DFT results

We ran HSE06 on the (Be_{Ga} + Li_{i}) complex in beta-Ga2O3 (charge +1, spin 1/2, on the Ga site with 4 O at a mean 1.84 Å, about Cs symmetry, nucleus: Ga with 6 O at 1.91 to 2.08 Å, 2.08 Å from the atom with the most spin, mean of 2 alike) (remark: the isotropic part lacks core polarization) and found that its isotropic hf interaction constant a of ⁶⁹Ga is -52.8 MHz and its ⁶⁹Ga anisotropic hyperfine parameter b (A∥ = a + 2b) is 0.46 MHz.
When B on Ga's site next to Fe on Ga's site in wurtzite GaN (P63mc) (charge 0, spin 5/2, about C1 symmetry, nucleus: Ga with 4 N at 1.95 to 1.96 Å, 3.21 Å from the atom with the most spin) is calculated with DD-PBE0 on HSE06 geometries (remark: the isotropic part lacks core polarization), the isotropic hf interaction constant a of ⁶⁹Ga is 6.72 MHz and the ⁶⁹Ga anisotropic hyperfine parameter b (A∥ = a + 2b) is 1.01 MHz.